Computed values

At the CCSD(T)//ωB97X-D3(BJ) level, the loss of Cl⁻ from CrOCl on gas-phase electron attachment to leave neutral CrO (remark: not checked against measurements; some of this molecule's thresholds have a large triples correction) shows a thermochemical threshold energy at 0 K of 0.98 eV. At the PBE0-D3(BJ)//ωB97X-D3(BJ) level, the process Si(SiH3)F3(g) + e⁻ → Si(SiH3)F2(g) + F⁺(g) + 2e⁻ (remark: not checked against measurements) shows a thermochemical threshold energy at 0 K of 24.00 eV. At the ωB97M-V//ωB97X-D3(BJ) level, loss of a neutral Mo atom on electron ionization of gaseous Mo(PH3) to leave PH3⁺ and 2 free electrons (remark: not checked against measurements; a species has a lower, rearranged form) shows a thermochemical threshold energy at 0 K of 9.97 eV. According to CCSD(T)//ωB97X-D3(BJ), the dissociative attachment of a free electron to TaOI (gas phase, products TaO⁻ and I) (remark: not checked against measurements; a ground state's spin is unsure) has a thermochemical threshold energy at 0 K of 1.86 eV. At the r2SCAN-D4//ωB97X-D3(BJ) level, the gas-phase ion-pair formation e⁻ + α-terpinene → C9H13⁺ (SMILES C[CH]C1=CC=C(C)CC1) + CH3⁻ + e⁻ (parent molecule: 1-isopropyl-4-methyl-1,3-cyclohexadiene) (remark: not checked against measurements) shows a thermochemical threshold energy at 0 K of 8.78 eV. According to ωB97M-V//ωB97X-D3(BJ), the gas-phase dissociative electron attachment e⁻ + SiMeBr → SiBr + CH3⁻ (remark: not checked against measurements) has a thermochemical threshold energy at 0 K of 3.11 eV. According to r2SCAN-D4//ωB97X-D3(BJ), the gas-phase dissociative ionization e⁻ + SnClBr → SnCl⁺ + Br + 2 e⁻ (remark: not checked against measurements) has a thermochemical threshold energy at 0 K of 10.69 eV. At the PBE0-D3(BJ)//ωB97X-D3(BJ) level, the gas-phase dissociative electron attachment e⁻ + B(SiCl3)Cl2 → BCl2⁻ + SiCl3 (remark: not checked against measurements) shows a thermochemical threshold energy at 0 K of 2.43 eV. At the B2GP-PLYP-D3(BJ)//ωB97X-D3(BJ) level, the gas-phase dissociative electron attachment e⁻ + WCl4(OH) → WCl4⁻ + OH (remark: not checked against measurements) shows a thermochemical threshold energy at 0 K of 1.51 eV. At the B2GP-PLYP-D3(BJ)//ωB97X-D3(BJ) level, the gas-phase ion-pair formation e⁻ + AlMe(NMe2)2 → AlMe(NMe2)⁺ + NMe2⁻ + e⁻ (remark: not checked against measurements) shows a thermochemical threshold energy at 0 K of 9.65 eV. At the r2SCAN-D4//ωB97X-D3(BJ) level, the gas-phase dissociative electron attachment e⁻ + ZrEt → Zr⁻ + C2H5 (remark: not checked against measurements; a ground state's spin is unsure; an atom's spin-orbit lowering may be too small) shows a thermochemical threshold energy at 0 K of 1.72 eV. According to B2GP-PLYP-D3(BJ)//ωB97X-D3(BJ), the gas-phase dissociative electron attachment e⁻ + TaCl4(OPh) → TaCl3(OPh)⁻ + Cl (remark: not checked against measurements) has a thermochemical threshold energy at 0 K of 2.33 eV. At the r2SCAN-D4//ωB97X-D3(BJ) level, the process e⁻ + CH2SiH3 → SiH3⁻ + CH2 (DEA, gas phase) (parent molecule: silylmethyl radical) (remark: not checked against measurements) shows a thermochemical threshold energy at 0 K of 2.69 eV. At the PBE0-D3(BJ)//ωB97X-D3(BJ) level, the loss of Cl⁻ from BFCl2 on gas-phase electron attachment to leave neutral BFCl (remark: not checked against measurements) shows a thermochemical threshold energy at 0 K of 1.58 eV. At the r2SCAN-D4//ωB97X-D3(BJ) level, the gas-phase dissociative ionization e⁻ + SiH2F(NsBu2) → SiH2F⁺ + NsBu2 + 2 e⁻ (remark: not checked against measurements) shows a thermochemical threshold energy at 0 K of 12.05 eV. According to B2GP-PLYP-D3(BJ)//ωB97X-D3(BJ), the gas-phase electron-impact dissociative ionization e + MoO2 → MoO⁺ + O + 2e (remark: not checked against measurements; a ground state's spin is unsure) has a thermochemical threshold energy at 0 K of 14.04 eV. At the r2SCAN-D4//ωB97X-D3(BJ) level, the gas-phase dissociative electron attachment e⁻ + GeEt4 → GeEt3 + C2H5⁻ (remark: not checked against measurements) shows a thermochemical threshold energy at 0 K of 3.40 eV. According to PBE0-D3(BJ)//ωB97X-D3(BJ), the gas-phase dissociative ionization e⁻ + Ni(MeCp) → Ni + MeCp⁺ + 2 e⁻ (remark: not checked against measurements; a ground state's spin is unsure) has a thermochemical threshold energy at 0 K of 10.45 eV. At the r2SCAN-D4//ωB97X-D3(BJ) level, the gas-phase dissociative electron attachment e⁻ + ZrCl(NMe2)2 → ZrCl(NMe2) + NMe2⁻ (remark: not checked against measurements; a ground state's spin is unsure) shows a thermochemical threshold energy at 0 K of 3.42 eV. At the r2SCAN-D4//ωB97X-D3(BJ) level, the gas-phase ion-pair formation e⁻ + ZrFCl → ZrCl⁺ + F⁻ + e⁻ (remark: not checked against measurements) shows a thermochemical threshold energy at 0 K of 10.14 eV. According to ωB97M-V//ωB97X-D3(BJ), the gas-phase dissociative ionization e⁻ + Ti(vinyl)(OMe)3 → Ti(vinyl)(OMe)2⁺ (rearranged) + OCH3 + 2 e⁻ (remark: not checked against measurements) has a thermochemical threshold energy at 0 K of 10.56 eV. At the CCSD(T)//ωB97X-D3(BJ) level, the gas-phase dissociative electron attachment e⁻ + CdS → Cd + S⁻ (remark: not checked against measurements) shows a thermochemical threshold energy at 0 K of -1.04 eV. According to ωB97M-V//ωB97X-D3(BJ), the gas-phase dissociative electron attachment e⁻ + C2H → CH⁻ + C (parent molecule: ethynyl radical) (remark: not checked against measurements) has a thermochemical threshold energy at 0 K of 6.21 eV. According to CCSD(T)//ωB97X-D3(BJ), the gas-phase dissociative ionization e⁻ + ZnEtCl → ZnCl⁺ + C2H5 + 2 e⁻ (remark: not checked against measurements) has a thermochemical threshold energy at 0 K of 11.96 eV.